## substrate-free ZrO2 film 6 cation layers thick, cut parallel to the (010) plane of the antipolar Pbca crystal, (a, b, c) = (10.1, 5.3, 5.1) Å for indexing, 2:1 F-for-O exchange on both faces, 2 O replaced per face per 51 Å² cell
LDA on r²SCAN+rVV10 geometries results
remark: not checked against measurements
γ_surf (mean of both faces, relative to the crystal and free HF and H2O at 0 K): -0.01 J m⁻²
formation energy relative to bulk monoclinic P21/c and gas-phase HF and H2O at 0 K: 23.8 meV per cation
E(parent bulk) − E(monoclinic P21/c bulk): 26.4 meV per cation
reaction energy ΔE_r of the pristine film with HF, releasing H2O, per O replaced by 2 F (negative if favourable): -2.889 eV
absolute electrostatic potential energy difference between the vacuum regions on either side of the slab: 0.00 eV

## a free-standing (110) film of 8 cation layers cut from polar orthorhombic (Pca21) HfO2, polar axis c, with 3 × (O replaced by NH) on each face per 36 Å² cell
r²SCAN+rVV10 results
remark: not checked against measurements
γ_surf (mean of both faces, relative to the crystal and free NH3 and H2O at 0 K): 3.51 J m⁻²
formation energy relative to bulk monoclinic P21/c and gas-phase NH3 and H2O at 0 K: 1043.5 meV per cation
E(parent bulk) − E(monoclinic P21/c bulk): 44.8 meV per cation
reaction energy relative to the bare film per O replaced by NH, with NH3 consumed and H2O released (negative if favorable): 1.089 eV

## unsupported (101) nanosheet comprising 6 cationic layers of orthorhombic Pca21-Hf0.5Zr0.5O2, polar direction c, Hf/Zr/Hf/Zr plane sequence, per 37 Å² cell the positive face gains 1 F⁻ and the negative face has as many O replaced with F
LDA on r²SCAN+rVV10 geometries results
remark: not checked against measurements
γ_surf (mean of both faces, relative to the crystal and free HF and H2O at 0 K): 1.18 J m⁻²
formation energy relative to bulk monoclinic P21/c and gas-phase HF and H2O at 0 K: 493.4 meV per cation
E(parent bulk) − E(monoclinic P21/c bulk): 43.3 meV per cation
reaction energy per pair of surface charges added to the bare film, consuming HF and releasing H2O (negative = favorable): -4.243 eV
ΔE_vac (P+ surface minus P− surface): -0.32 eV